## SiOCH, modeled as methylated amorphous SiO₂ with 2.8 Si-CH₃ and 1.4 OH per nm², (2,4-dimethylpentadienyl)(ethylcyclopentadienyl)ruthenium adsorbed on a full inhibitor layer of acetic acid (bound by AcOH + OH* → C2H3O2* + H2O; 0.7 per nm²), 1.45 nm² cell
r²SCAN+rVV10 results
remark: one patch of a glass that a learned potential made; the slab may have a lower form
shortest distance from the molecule's H to the surface's O: 2.45 Å
height of the precursor's Ru above the undisturbed layer's top heavy atom: 1.4 Å
net Bader charge of the adsorbed molecule: 0.00 e